The titanium–nitrogen complex (Ti$_\text{Si}$–N$_\text{i}$) in 4H-silicon carbide (global-minimum configuration found for each charge state) was studied in DD-r²SCAN (remark: the spin is unsure; its two charges lie on unlike sites or axes; not checked against measurements), where its (1+/0) charge transition level above the VBM equals 0.60 eV, its pressure coefficient of the (+1/0) transition level relative to the valence band maximum equals 7 meV/GPa and its pressure coefficient of the depth of the (+1/0) charge transition level below the conduction band edge equals -4 meV/GPa. Within harmonic transition-state theory on rev-vdW-DF2, the reaction Mo(PhEt)2* → Mo(cyclo[C(CHCH3)CHCHCHCHCH])(PhEt)* + H* on Mo(321) precovered with 9.0 NH per nm² (1.67 nm² cell, PhEt: ethylbenzene) (remark: this method missed its lab check on clean surfaces' barriers; the layer rearranges into a higher form than its reference, and a lower one may exist; the search may have missed a lower arrangement of the layer; may be too fast, as any rise to the separated fragments isn't counted) is found to have a log10(k$_{f}$/s⁻¹) at 200 °C of -1.1, a log10(k$_{f}$/s⁻¹) at 300 °C of 1.0, a log10(k$_{f}$/s⁻¹) at 400 °C of 2.6 and a log10 of the unblocked reaction probability per gas-surface encounter at 300 °C (no blocking by the layer) of -11.2. A Zn atom (bonded to 4 O and 1 H; to 5 O without the defect; 1.91 Å from the defect) at interstitial H (charge -1; as H on metal; nearest metals Zn at 1.7 Å, Zn at 1.9 Å, Zn at 2.0 Å, Zn at 3.1 Å and Zn at 3.4 Å) in amorphous In-Ga-Zn-O (In:Ga:Zn = 1:3:6) was studied in HSE06 on r²SCAN geometries (remark: such values missed their lab check; a learned potential made the glass; usually not the lowest form at this charge; includes a lasting rearrangement of the glass), where its ⁶⁷Zn quadrupole coupling C_Q (eQV_zz/h) equals -23.9 MHz. Within HSE06, S on O's site in monoclinic ZrO2 (P21/c) (charge +1, spin 1/2, on the O site with 3 Zr at a mean 2.09 Å, about C1 symmetry, nucleus: O with 3 Zr at 2.07 to 2.25 Å and 1 S at 2.34 Å, 2.34 Å from the atom with the most spin) (remark: this charge is never the stable one) is found to have a ¹⁷O HFC principal value A$_{ii}$ (lowest in magnitude) of -8.82 MHz, a ¹⁷O A-tensor eigenvalue of intermediate magnitude of -9.54 MHz, a principal component of A(¹⁷O) with the largest absolute value of -147 MHz and a core-polarisation term of the isotropic ¹⁷O HFCC of 39.7 MHz. Within HSE06 on r²SCAN+rVV10 geometries, an antipolar o-Hf$_{0.5}$Zr$_{0.5}$O$_{2}$ (100) film (Pbca, freestanding, 6 cation layers thick) (indexing cell 10.0 × 5.2 × 5.1 Å, Hf–Zr alternating-plane order, faces terminated with 1 × (2 N in place of 3 O) each per 27 Å² cell) (remark: not checked against measurements; the k-mesh can miss a band edge) is found to have an ionisation energy on the higher-vacuum-level side of 7.09 eV, a surface ionization potential on the side where the vacuum level lies lower of 5.63 eV, an electron affinity of the surface with the higher vacuum level of 3.86 eV, an E$_{EA}$ on the low-vacuum-level side of the slab of 2.40 eV and a computed energy gap (counting any surface states) of 3.2 eV. The ligand transfer F* + Al(C2H5)3 → C2H5* + AlF(C2H5)2, which hands C2H5 to a top Al atom (originally bonded to 4 F and 2 O) on amorphous AlOF model (lateral cell area of 1.39 nm²) was studied in HSE06-D3(BJ)//r²SCAN+rVV10 (remark: not checked against measurements; one site of one small amorphous model; the starting site has a lower form), where its energy of the most strongly bound state found relative to the separated reactants equals -2.23 eV and its ΔE (most strongly bound state found → separated products) equals 1.93 eV. A surface Ga atom (bonded to 3 O, and to F of the adsorbate; 0.1 Å below the adsorbate-free surface's top heavy atom; one of 3 alike) beside intact adsorbed MoF6 on bare (010) β-Ga$_{2}$O$_{3}$ (surface coverage 0.73 nm⁻²) was studied in r²SCAN ΔSCF on r²SCAN+rVV10 geometries (remark: its lab check passed, but had no case like this; the surface is metastable, as it has a lower form; partly dissociated, with a bond stretched by over 18%; its calibration, in a metal, may not carry over; at best metastable, as a reacted form is lower; a bond of the surface opens), where its Ga 2p3/2 core ionization energy (relative to the vacuum level of the surface with no adsorbate, calibrated using one experimental peak) equals 1123.02 eV. Within transition-state theory on r²SCAN+rVV10 with PBEsol's prefactor, a lone Cu adatom on two epitaxial Co monolayers strained to the in-plane lattice of the underlying Rh(111) (remark: not checked against measurements; the search for paths was incomplete; a lower site may have been missed; the adatom is metastable, as it's lower once it enters or rearranges the surface; the added element's arrangement is assumed; the prefactor is assumed, and may be tenfold off) is found to have an exchange rate per path with a surface atom at 25 °C of 210000 s⁻¹, an exchange rate per path with a surface atom at 100 °C of 5.5e+06 s⁻¹, an exchange rate per path with a surface atom at 250 °C of 2.3e+08 s⁻¹ and an exchange rate per path with a surface atom at 400 °C of 1.8e+09 s⁻¹. an extra Sc atom in fluorosilicate glass (SiOF) with 7% F (charge +1, mean over cells' lowest sites) was studied in r2SCAN (remark: this method missed its lab check; the glass is a bond-switching model), where its nearest-neighbour distance from Sc equals 1.82 angstrom. H$_{2}$ adsorbed at Ru(10$\bar{1}$5) with 2.4 nm⁻² of pre-adsorbed Me-amd (1.69 nm² cell, Me-amd: N,N'-dimethylacetamidinate) was studied in rev-vdW-DF2 (remark: this method missed its lab check on clean surfaces; an adsorbed state may be short-lived; it may split as it lands; the clean surface's cell may differ in width), where its change in adsorption energy relative to the clean surface (positive = weaker binding) equals 0.17 eV. Within PBEsol, the band of the Mo-N stretch of N bonded to two C and Mo (mixed with the skeletal bend at Mo bonded to three N and Si; symmetric N-C stretch of CH3 bonded to N; one mode per cell) at the reacting site after the step Si-H* + Mo(NtBu)2(NMe2)2 → Si-Mo(NtBu)2(NMe2)* + HNMe2 on Si(100)-(2×1), with one H on each dimer atom (1.2 nm² cell) (remark: not checked against measurements; the product may have lower forms; rough, from few k-points) is found to have an IR band intensity per simulation cell (sum over both field directions parallel to the surface) of 29 km/mol. the reaction H2* → 2 H* on Al/Co-terminated CoAl(110) precovered with 3.3 N(CH3)2 per nm² (0.91 nm² cell) was studied in rev-vdW-DF2 (remark: not checked against measurements), where its reaction energy with each species adsorbed separately equals -1.40 eV. A Si atom (bonded to 3 H and N) of intact adsorbed SiH3(NMe2) on Ir(111)-(2×2) with 0.25 ML of O in fcc sites (surface coverage 0.98 nm⁻²) was studied in PBEsol ΔSCF on r²SCAN+rVV10 geometries (remark: not checked against measurements; at best metastable, as a reacted form is lower), where its core-level Si 2p3/2 binding-energy shift (relative to Si bonded to 3 H and N in gaseous SiH3(NMe2), after adding the adsorbate-free surface's work function) equals -0.38 eV. The reaction O-Mn(C5H5)* + H2O → O-Mn(OH)* + CpH (co-reactant's ligand exchange; following O-H* + MnCp2 → O-Mn(C5H5)* + CpH; the grafted Mn is bonded to one O and one OH of the surface) on low-cristobalite SiO$_{2}$(101) with 4.9 single silanol groups per square nanometre (1.63 nm² slab cell) was studied in transition-state theory on RPBE//r²SCAN+rVV10 (remark: r2SCAN+rVV10 missed its lab check on barriers; a lower path may exist; the reference surface isn't in its lowest form; the reference surface relaxed to a lower form), where its log10 of the rate constant in s⁻¹ from the adsorbed state at 300 °C equals 9.5. La on Al's site next to Zr on Al's site in α-Al2O3 (R-3c) (charge 0, spin 1/2, about C3 symmetry, nucleus: La with 9 O at 2.15 to 2.95 Å, part of the defect, 3.04 Å from the atom with the most spin) was studied in r²SCAN on HSE06 geometries, where its site spin magnetisation (Voronoi-cell integration) equals 0.117 electrons. A surface O atom (bonded to 3 Zn, and to Ga of the adsorbate; 0.1 Å above the adsorbate-free surface's top heavy atom; one of 2 alike) beside the adsorbed product of the step GaMe3 → GaMe2* + Me* on bare w-ZnO(10$\bar{1}$0) (surface coverage 0.75 nm⁻²) was studied in r²SCAN+rVV10 (remark: the product may have lower forms), where its shortest O–Zn bond length equals 1.96 angstrom, its d$_{max}$(O–Zn) equals 2.09 angstrom and its O(surface)-Ga(adsorbate) bond distance equals 1.98 angstrom. An O atom (bonded to C and Hf; one of 4 alike) of intact adsorbed Hf(OEt)4 on β-Si$_{3}$N$_{4}$ (0001) with surface densities of 6.0 nm⁻² for NH$_{2}$ and 6.0 nm⁻² for NH (surface coverage 0.67 nm⁻²) was studied in HSE06 ΔSCF on r²SCAN+rVV10 geometries (remark: not checked against measurements), where its core-level O 1s binding-energy shift (relative to O bonded to C and Hf in gaseous Hf(OEt)4, a mean over 4 such atoms) equals -1.47 eV. Within HSE06, the oxygen–tin complex (O$_\text{As}$–Sn$_\text{Ga}$) in gallium arsenide (GaAs) (charge +1, spin 1/2, about C3v symmetry, nucleus: As with 3 Ga at 2.46 to 2.47 Å and 1 Sn at 2.61 Å, 2.61 Å from the atom with the most spin, mean of 3 alike) (remark: this charge is never the stable one; the isotropic part lacks core polarization; in a test radical the isotropic part was over 25% off the all-electron value) is found to have a ⁷⁵As isotropic hyperfine coupling constant a$_{iso}$ of 14.5 MHz and a ⁷⁵As anisotropic hyperfine constant b (A∥ = a + 2b) of 30.9 MHz. The zinc–vacancy complex (Zn$_\text{Ga}$–V$_\text{Ga}$) in IGZO (InGaZnO$_{4}$) (P2/m) (ordered-cation model, N↑ − N↓ equivalent to 0 μB at q = -2 and 1 μB at q = -3, q = -2 not in its lowest-energy configuration but a metastable one) was studied in HSE06 (remark: one charge is never the lowest (negative U); may be a broken-symmetry spin state; the pair isn't bound at some charges; the carrier changes its orbital on the way; such barriers missed their lab check, and real ones can be far lower), where its activation barrier for capture of a hole at charge -3, Marcus model equals 0.07 eV. calcium oxide (CaO) (Fm$\bar{3}$m) ([111] tensile deformation with full transverse and shear relaxation) was studied in r2SCAN (remark: past the first instability in r2SCAN), where its volume change at 35% tensile strain equals 35.2 %, its volume change at 37.5% tensile strain equals 39.1 %, its volume change at 40% tensile strain equals 43.2 %, its volume change at 42.5% tensile strain equals 47.4 %, its volume change at 45% tensile strain equals 51.8 % and its volume change at 47.5% tensile strain equals 56.3 %. HfAu3 (Pmmn) (with the a axis shorter than b) was studied in r²SCAN + Boltzmann transport (remark: this method missed its lab check), where its electron-phonon resistivity at 673 K along [100] equals 50.5 uOhm cm, its phonon-limited electrical resistivity along b at 673 K equals 33.2 uOhm cm, its electrical resistivity due to phonon scattering at 673 K, current along c equals 76.4 uOhm cm and its average electrical resistivity over crystal directions at 673 K, phonon scattering only equals 47.6 uOhm cm. Within r2SCAN, w-ZnO with 8.33% Al and 4.17% compensating vacancies on the cation sublattice (fully relaxed, one Zn$_{42}$Al$_{4}$O$_{48}$ SQS, uniform switching through the layered hexagonal (P6_3/mmc) structure) (remark: not checked against measurements) is found to have a polarization reversal barrier of 93.3 meV per formula unit and an energy of the switched state relative to the initial state, with the dopant sites unchanged of 0.1 meV per formula unit. A Ga atom (neighbours O at 1.83, 1.87 and 1.91 Å; H at 1.65 Å; nearest metal Zn at 2.89 Å; 1.65 Å from the defect) at an O vacancy holding one H (charge -1; as H on metal; the missing O was bonded to 2 Ga and 1 Zn; nearest metals Ga at 1.4 Å, Zn at 1.8 Å, Ga at 2.2 Å, Ga at 3.1 Å and Ga at 3.2 Å) in amorphous ternary oxide containing gallium and zinc in a mole ratio of 2 to 1 was studied in r2SCAN (remark: not checked against measurements; a learned potential made the glass; metals trap two of the electrons; without the cell's charged background, about 0.2 eV higher per unit of positive charge; with the core hole its sign may differ), where its initial-state Ga 1s binding energy relative to the average for gallium in the defect-free film equals 0.76 eV and its change in the atom's initial-state Ga 1s binding energy on introducing the defect equals 0.63 eV. Within RPBE on r²SCAN geometries, vacancy-assisted scandium migration in purple plague (AuAl$_{2}$) (Fm$\bar{3}$m) (substituting for Al, as a complex with a vacant Al site) (remark: not checked against measurements) is found to have an impurity–vacancy binding energy (positive if attractive) of 0.11 eV. Within PBEsol ΔSCF on r²SCAN+rVV10 geometries, an O atom (bonded to C; O-C 1.14 Å) of intact adsorbed Ni(CO)4 on clean Cu(111) (surface coverage 1.14 nm⁻²) (remark: its lab check passed, but had no case like this; a charge-transfer final state, so the main line may lie higher) is found to have an O 1s BE (vs. E$_{F}$, one-point calibration to experiment) of 533.47 eV. the reaction Ru(dmbd)(CO)3* → Ru(dmbd)(CO)2* + CO* on Al-terminated RuAl(100) precovered with 14.9 Al per nm² (1.61 nm² cell, dmbd: 2,3-dimethylbutadiene) was studied in harmonic transition-state theory on r²SCAN+rVV10//rev-vdW-DF2 (remark: the same calculation in rev-vdW-DF2 missed its lab check on clean surfaces' barriers; the saddle has no imaginary mode on a rigid slab; the surface itself rearranges; the layer is metastable; the saddle is mainly another motion than the bond's breaking; may be too fast, as any rise to the separated fragments isn't counted), where its log10 of the reaction probability per gas-surface collision at 300 °C equals 0.0. The reaction Sn* + F* + Zn(C2H5)2(g) → Sn(C2H5)* + ZnF(C2H5)(g) at a top Sn atom (originally bonded to 5 O and 1 F) on surface-fluorinated rutile-type SnO$_{2}$(110) with an areal F density of 9.3 nm⁻² (lateral cell area of 1.29 nm²) was studied in RPBE//r²SCAN+rVV10 (remark: not checked against measurements; a state may be metastable; sensitive to the slab's thickness), where its reaction energy of ligand uptake equals -0.61 eV. An O atom (bonded to 2 In and 2 Zn; 3.14 Å from the defect) at an O vacancy (charge 0; the missing O was bonded to 2 In and 2 Zn; nearest metals Zn at 1.8 Å, In at 2.2 Å, In at 2.2 Å, Zn at 2.4 Å and Zn at 3.1 Å) in amorphous ternary oxide containing indium and zinc in a mole ratio of 1 to 3 was studied in HSE06 on r²SCAN geometries (remark: such values missed their lab check; a learned potential made the glass; it may ionize in a larger cell), where its ¹⁷O QCC (C_Q) equals 3.86 MHz. solid Au(C9H18N2)(hmds) (C9H18N2 has SMILES CC(C)N1[C-]=[N+](C(C)C)CC1) (molecular solid crystallizing in C2/c, primitive cell containing 2 formula units) was studied in r²SCAN+rVV10//rev-vdW-DF2 (remark: the same calculation in rev-vdW-DF2 missed its lab check on differences between like compounds), where its latent heat of sublimation at 298 K equals 146.6 kJ mol⁻¹. The vacancy–fluorine complex (V$_\text{Ge}$–F$_\text{i}$) in germanium (Ge) (global-minimum configuration found for each charge state) was studied in r2SCAN, where its defect relaxation volume for q = 0 equals -3.1 Å^3, its (dE_f/dε_∥)_min over orientations, (001) biaxial strain, tension positive, q = 0 equals -16 meV/%, its upper bound over defect orientations of the formation energy change per unit tensile biaxial strain in the (001) plane, defect charge 0 equals 87 meV/%, its minimum ∂E$_{form}$/∂ε over orientations, uniaxial tension along [110] with lateral relaxation, charge state 0 equals -37 meV/% and its highest slope of formation energy vs. tensile strain among defect orientations, uniaxial stress along [110], charge 0 equals 123 meV/%. Interstitial molybdenum (Mo$_\text{i}$) in ruthenium monosilicide (RuSi) (Pm$\bar{3}$m) was studied in optB86b-vdW on r²SCAN geometries (remark: not checked against measurements; it pushes an atom of Ru off its site), where its dissolution energy of Mo, referenced to bulk Mo equals 7.29 eV. Within r²SCAN+rVV10//rev-vdW-DF2, the reaction C6H6* → cyclo[CCHCHCHCHCH]* + H* on Si-terminated Mo3Si(110) precovered with 17.7 Si per nm² (simulation cell of 1.35 nm² in the surface plane) (remark: the same calculation in rev-vdW-DF2 missed its lab check on clean surfaces' barriers; the surface itself rearranges; the layer rearranges into a lower form than its reference; the search may have missed a lower arrangement of the layer) is found to have a reverse activation energy relative to the separately adsorbed products of 1.35 eV.